Simulation summary

Q: What does PBE give for rhombohedral NaBiS2 (space group R-3m) ((0001) in-plane biaxial strain of -1.5%, no out-of-plane cell relaxation)?
A: The ⟨d_NN⟩ is 2.854 Å, the shortest center-to-vertex distance in the Na coordination polyhedron is 2.912 Å and the maximum distance from Na to its first-shell neighbors is 2.912 Å.

Task: estimate the PBEsol result for monoclinic Cr3MnSe4 (space group P2/m) (+3.6% [100] uniaxial strain, lateral dimensions fixed).
Answer: ⟨d_NN⟩ 2.555 Å, shortest center-to-vertex distance in the Se coordination polyhedron 2.531 Å and maximum distance from Se to its first-shell neighbors 2.609 Å

Q: What does PBE give for trigonal NbMoN2 (space group P-3m1) ((0001) in-plane biaxial strain of +1.6%, no out-of-plane cell relaxation)?
A: The ⟨d_NN⟩ is 2.220 Å, the shortest center-to-vertex distance in the Mo coordination polyhedron is 2.212 Å and the maximum distance from Mo to its first-shell neighbors is 2.212 Å.

Q: What does PBE+D3(BJ) give for HgO (space group P3221) (-0.75% uniaxial strain along [1-100]) (remark: doubtful)?
A: The ⟨d_NN⟩ is 2.072 Å, the shortest center-to-vertex distance in the O coordination polyhedron is 2.072 Å and the maximum distance from O to its first-shell neighbors is 2.072 Å.

Q: What does rev-vdW-DF2 give for tetragonal ZnPbO2 (space group P4mm) (+1.6% [110] uniaxial strain, lateral dimensions fixed)?
A: The ⟨d_NN⟩ is 2.130 Å, the shortest center-to-vertex distance in the Pb coordination polyhedron is 2.382 Å and the maximum distance from Pb to its first-shell neighbors is 2.382 Å.

Task: estimate the LDA result for tetragonal CoAu6Si (space group P4/mmm) (lattice fixed to that of CoPd6Si).
Answer: ⟨d_NN⟩ 2.655 Å and average distance from the Au site to its 12 nearest neighbors 2.673 Å

Q: What does PBEsol give for rhombohedral Ni3S2 (-2.4% [11-20] uniaxial strain, lateral dimensions fixed)?
A: The ⟨d_NN⟩ is 2.184 Å, the shortest center-to-vertex distance in the Ni coordination polyhedron is 2.183 Å and the maximum distance from Ni to its first-shell neighbors is 2.485 Å.

Q: What does PBEsol give for an atomically thin sheet of BiInSe2Te (both in-plane lattice constants changed by +0.5%)?
A: The ⟨d_NN⟩ is 2.836 Å, the height difference Δz between the highest and lowest atoms is 6.915 Å, the shortest center-to-vertex distance in the In coordination polyhedron is 2.701 Å and the maximum distance from In to its first-shell neighbors is 2.701 Å.